- L11 NiCu(11-20) (R-3m), 7.4 Å film: BLYP total magnetic moment per atom 0.20 μB per atom